Calculated properties

* pristine monoclinic HfO₂(001), surface Hf atom (bonded to 4 O, and to 2 C of the adsorbate; 0.8 Å below the adsorbate-free surface's top heavy atom) beside intact adsorbed RuCp2, areal coverage of 0.95 per square nanometer: HSE06 ΔSCF on r2SCAN+rVV10 geometries (remark: its lab check passed, but had no case like this; the surface is metastable, as it has a lower form; a bond of the surface opens; less sure, as electrons probably drifted into a level that the hole pulls down; less sure for a transition metal in a compound) core-level Hf 4f7/2 binding-energy shift (relative to the substrate's own line) 0.16 eV
* α-cristobalite SiO₂(101) with a single-silanol density of 4.9 nm⁻², reaction O-SiH2(NMe2)* + H2O → O-SiH2(OH)* + HNMe2 (co-reactant's ligand exchange; following O-H* + SiH2(NMe2)2 → O-SiH2(NMe2)* + HNMe2; the grafted Si is bonded to one O of the surface), calculated in a cell of 1.63 square nanometers: transition-state theory on HSE06-D3(BJ)//r2SCAN+rVV10 with a CCSD(T) cluster correction (remark: r2SCAN+rVV10 missed its lab check on barriers) log10 of the rate constant of crossing the barrier in s⁻¹ (from the adsorbed state, 300 °C) 4.9, log10 of the rate constant of crossing the barrier in s⁻¹ (from the adsorbed state, 400 °C) 5.8